transition-state theory on ωB97M(2)//PBE0-D3(BJ) predicts that the gas-phase reaction MoI3 + NH3 → MoI2(NH2) + HI (remark: not checked against measurements; the barrier from the reactants' complex may be much higher) has a log10 of the rate per molecule in s⁻¹ under 100 Pa of the co-reactant (200 °C) of -5.2, a log10 of the rate per molecule in s⁻¹ under 100 Pa of the co-reactant (300 °C) of -3.7 and a log10 of the rate per molecule in s⁻¹ under 100 Pa of the co-reactant (400 °C) of -2.6.
optB88-vdW//rev-vdW-DF2 predicts that the reaction O2* → 2 O* on Si-terminated NbSi2(10-12) (remark: not checked against measurements; the surface itself rearranges) has a reaction energy (each species adsorbed separately) of -5.29 eV.
r²SCAN+rVV10 gives the WF6/MgO(100) adsorption system with a bare substrate (adsorbed as the whole molecule, 0.71 per square nanometre) (remark: a bond of the surface opens) a deformation energy of the surface of 1.19 eV, a deformation energy of the adsorbate of 2.27 eV, an interaction energy of the deformed adsorbate and surface of -5.76 eV and a nonlocal dispersion term of the adsorption energy of -0.37 eV.
ωB97X-D3(BJ) gives gaseous RhBr⁺ (quartet, cation of: rhodium monobromide) a Rh-Br distance of 2.311 Å.
transition-state theory on optB88-vdW//r²SCAN+rVV10 (no better than guessing on published processes) predicts that the initial uptake of tricarbonyl(cycloheptatriene)molybdenum after the inhibitor bis(dimethylamino)dimethylsilane (100 Pa; a full layer wherever it stays) on bare W(110) versus amorphous Si3N4 with 4.3 NH2 and 4.3 NH per nm² (precursor at 10 Pa) (remark: r2SCAN+rVV10 missed its lab check on sticking probabilities; first steps on ideal surfaces, not a film's selectivity; one patch of a glass that a learned potential made; the slab has a lower form; this approach missed its lab check on selectivity; uptake on W(110) is rough) has a log10 of the uptake rate on W(110) over that on Si3N4 (150 °C) of -5.6, a log10 of the uptake rate on W(110) over that on Si3N4 (250 °C) of -5.2 and a log10 of the uptake rate on W(110) over that on Si3N4 (350 °C) of -4.9.
HSE06-D3//r²SCAN+rVV10 gives CoCp(CO)2 adsorbed on Ge(100)-(2×1), with one Cl on each dimer atom (adsorbed as the whole molecule, 0.78 per square nanometre) (remark: not checked against measurements) an adsorption energy (negative if bound) of -0.46 eV.
DFT-HSE06 gives interstitial tantalum in monoclinic ZrO2 (chemical potentials referenced to the elemental phases) (remark: a lower state may be missing; an unsure finite-size correction; a hybrid suits this metal reservoir poorly; not checked against measurements) a formation energy with Fermi level at valence band top (charge +5) of -11.88 eV.
r²SCAN+rVV10//rev-vdW-DF2 predicts that the conversion of adsorbed CHCCHCCCHCHO and adsorbed oxygen into adsorbed CHCCHCCCHCO and adsorbed OH on Ru(10-11) (remark: the same calculation in rev-vdW-DF2 missed its lab check; a lower path, on which other bonds change too, may exist; the barrier may be far too high, as the path may not begin at the reactant's lowest pose) has an activation barrier from the separately adsorbed reactants of 1.72 eV.